Computed values

According to PBEsol in Quantum ESPRESSO on r2SCAN+rVV10 geometries, a short-circuited LaNiO$_{3}$(001)/Hf$_{0.5}$Zr$_{0.5}$O$_{2}$(001)/LaNiO$_{3}$(001) capacitor with a polar Pca2_1 film and LaO-terminated electrodes (8 cation planes thick, ordered alloy, cubic perovskite LaNiO3 strained to fit the film, abrupt single-domain model, polarization counted from cubic fluorite) (remark: the same calculation in HSE06 missed its lab check; the electrode is strained by up to 6.2%; an electrode reconstructed) has a φ$_{Bn}$ at the interface where P points from the electrode into the film of 2.70 eV, an n-type SBH (polarization into the interface) of 2.35 eV, a hole barrier height for polarization directed away from the interface of 1.32 eV and a hole barrier Φ$_{h}$ at the interface with positive bound polarization charge of 1.67 eV.
At the r2SCAN+rVV10 level, an MFM capacitor at V = 0 (film: Pca21 HfO$_{2}$ (111), both electrodes: Ru (0001)) (6 cation planes thick, hcp Ru strained to fit the film, abrupt single-domain model, polarization counted from cubic fluorite, with 1/2 O added for each outermost cation at its top interface, polarized toward the top interface) (remark: the same calculation in HSE06 missed its lab check) shows a φ$_{Bn}$ at the interface where P points from the electrode into the film of 2.22 eV, an n-type SBH (polarization into the interface) of 2.79 eV, a hole barrier height for polarization directed away from the interface of 2.78 eV and a hole barrier Φ$_{h}$ at the interface with positive bound polarization charge of 2.22 eV.
According to TASK on r2SCAN+rVV10 geometries, FE Hf$_{0.5}$Zr$_{0.5}$O$_{2}$(111) (Pca2_1) between (111)-oriented iridium plates with no voltage across them (6 cation planes thick, ordered alloy, fcc Ir strained to fit the film, abrupt single-domain model, polarization counted from cubic fluorite, with 1/2 O added for each outermost cation at its top interface, polarized toward the top interface) (remark: the same calculation in HSE06 missed its lab check) has a φ$_{Bn}$ at the interface where P points from the electrode into the film of 2.64 eV, an n-type SBH (polarization into the interface) of 3.14 eV, a hole barrier height for polarization directed away from the interface of 2.70 eV and a hole barrier Φ$_{h}$ at the interface with positive bound polarization charge of 2.20 eV.
According to PBEsol with a finer k-mesh on r2SCAN+rVV10 geometries, a short-circuited TiN(111)/Al$_{0.67}$Sc$_{0.33}$N(0001)/TiN(111) capacitor with a wurtzite film and Ti-terminated electrodes (8 cation planes thick, ordered alloy with zigzag chains of the rarer cation, rock-salt TiN strained to fit the film, single domain, with In in place of all the outermost cations at its top interface, polarized toward the top interface) (remark: the same calculation in HSE06 missed its lab check; the electrode is strained by up to 5.6%; an interface reacted) has a φ$_{Bn}$ at the interface where P points from the electrode into the film of 0.32 eV, an n-type SBH (polarization into the interface) of 0.82 eV, a hole barrier height for polarization directed away from the interface of 2.42 eV and a hole barrier Φ$_{h}$ at the interface with positive bound polarization charge of 1.91 eV.
According to HSE06 band edges on the r2SCAN+rVV10 line-up, a short-circuited TiN(111)/Hf$_{0.5}$Zr$_{0.5}$O$_{2}$(001)/TiN(111) capacitor with a polar Pca2_1 film and Ti-terminated electrodes (8 cation planes thick, ordered alloy, rock-salt TiN strained to fit the film, abrupt single-domain model, polarization counted from cubic fluorite, with 1 O removed for each outermost cation at its top interface, polarized away from the top interface) (remark: this method missed its lab check; the film became distorted at an interface) has an n-type SBH (polarization into the interface) of 0.85 eV.
At the RPBE on r2SCAN+rVV10 geometries level, a shorted capacitor of tetragonal (P42/nmc) Hf0.5Zr0.5O2 (100) between RuAl(110) electrodes (8 cation planes thick, ordered alloy, clamped to the polar phase's lattice, pseudocubic indices, fourfold axis in the plane along the polar phase's long axis, CsCl-type RuAl strained to fit the film, abrupt single-domain model) (remark: the same calculation in HSE06 missed its lab check) shows a mean of the top- and bottom-electrode barrier heights for electrons of 1.12 eV and a p-type SBH (average of both contacts) of 3.25 eV.
According to RPBE on r2SCAN+rVV10 geometries, a shorted capacitor of polar (Pca21) Hf0.5Zr0.5O2 (001) between Si-ended CoSi2(001) electrodes (8 cation planes thick, ordered alloy, fluorite-type CoSi2 strained to fit the film, abrupt single-domain model, polarization counted from cubic fluorite, with 1/2 N added for each outermost cation at its top interface, polarized toward the top interface) (remark: the same calculation in HSE06 missed its lab check; the electrode is strained by up to 5.1%) has a φ$_{Bn}$ at the interface where P points from the electrode into the film of 1.29 eV, an n-type SBH (polarization into the interface) of 0.88 eV, a hole barrier height for polarization directed away from the interface of 2.85 eV and a hole barrier Φ$_{h}$ at the interface with positive bound polarization charge of 3.26 eV.
According to RPBE on r2SCAN+rVV10 geometries, a metal-ferroelectric-metal stack of (001)-oriented P4mm BaTiO$_{3}$ and Pt(001) electrodes at zero bias (N = 17 cation planes, TiO$_{2}$-terminated, fcc Pt with the film's in-plane lattice constant, sharp-interface single-domain model, Sn on all terminal cation sites of the top interface, P oriented from the bottom interface toward the top) (remark: the same calculation in HSE06 missed its lab check) has a φ$_{Bn}$ at the interface where P points from the electrode into the film of 0.40 eV, an n-type SBH (polarization into the interface) of 1.40 eV, a hole barrier height for polarization directed away from the interface of 1.53 eV and a hole barrier Φ$_{h}$ at the interface with positive bound polarization charge of 0.53 eV.
According to PBEsol on r2SCAN+rVV10 geometries, a metal-ferroelectric-metal stack of (001)-oriented P4mm PbTiO$_{3}$ and Pt(001) electrodes at zero bias (17 cation planes thick, ending in TiO2, fcc Pt strained to fit the film, abrupt single-domain model, with Al in place of all the outermost cations at its top interface, polarized toward the top interface, reached by spontaneous reversal from the opposite polarity) (remark: the same calculation in HSE06 missed its lab check; carriers spilled into the film in r2SCAN+rVV10, so barriers and fields reflect a pinned band edge, not the interface) has a φ$_{Bn}$ at the interface where P points from the electrode into the film of 0.52 eV, an n-type SBH (polarization into the interface) of -0.13 eV, a hole barrier height for polarization directed away from the interface of 1.12 eV and a hole barrier Φ$_{h}$ at the interface with positive bound polarization charge of 1.78 eV.
At the LDA on r2SCAN+rVV10 geometries level, a shorted capacitor of polar (Pca21) Hf0.5Zr0.5O2 (001) between Mo(110) electrodes (8 cation planes thick, ordered alloy, bcc Mo strained to fit the film, single domain, polarization counted from cubic fluorite, with Sn in place of all the outermost cations at its top interface, polarized toward the top interface) (remark: the same calculation in HSE06 missed its lab check; an interface reacted) shows a φ$_{Bn}$ at the interface where P points from the electrode into the film of 1.32 eV, an n-type SBH (polarization into the interface) of 1.51 eV, a hole barrier height for polarization directed away from the interface of 2.69 eV and a hole barrier Φ$_{h}$ at the interface with positive bound polarization charge of 2.50 eV.
At the RPBE on r2SCAN+rVV10 geometries level, a shorted capacitor of polar (Pca21) Hf0.5Zr0.5O2 (111) between Pt(111) electrodes (6 cation planes thick, ordered alloy, fcc Pt strained to fit the film, abrupt single-domain model, polarization counted from cubic fluorite, with Nb in place of all the outermost cations and 1/2 O added for each outermost cation at its top interface, polarized toward the top interface) (remark: the same calculation in HSE06 missed its lab check; an electrode reconstructed; rough, as the potential in the film isn't linear; the film became distorted at an interface) shows a φ$_{Bn}$ at the interface where P points from the electrode into the film of 2.23 eV, an n-type SBH (polarization into the interface) of 1.76 eV, a hole barrier height for polarization directed away from the interface of 1.95 eV and a hole barrier Φ$_{h}$ at the interface with positive bound polarization charge of 2.42 eV.
At the RPBE on r2SCAN+rVV10 geometries level, WZ AlN(0001) between (0001)-oriented ruthenium plates with no voltage across them (8 cation planes thick, hcp Ru strained to fit the film, abrupt single-domain model, with 1/3 N removed for each outermost cation at its top interface, polarized toward the top interface) (remark: the same calculation in HSE06 missed its lab check; a band edge may be pinned at the Fermi level) shows a φ$_{Bn}$ at the interface where P points from the electrode into the film of 2.51 eV, an n-type SBH (polarization into the interface) of 0.18 eV, a hole barrier height for polarization directed away from the interface of 1.75 eV and a hole barrier Φ$_{h}$ at the interface with positive bound polarization charge of 4.07 eV.